Computed values

Formula & Symmetry & Theory & E$_{form}$ [eV per atom] \\
\hline
Fe$_2$CoNi & No. 123 & r²SCAN & -0.1 \\
KIn$_4$SnTe$_6$ & No. 164 & r²SCAN+rVV10 & -0.5 \\
ThNi$_2$Si$_2$ & No. 129 & r²SCAN & -0.9 \\
Tc2OsN & P-6m2 & r²SCAN & -0.2 \\
MgAs$_2$ & No. 92 & r²SCAN+rVV10 & -0.4 \\
ZnGaAsS & R3m & HSE & -0.7 \\
CoBe$_2$Si$_3$ & No. 108 & r²SCAN & 0.0 \\
Cs$_2$TlCuSnTe$_4$ & No. 19 & r²SCAN & -0.7 \\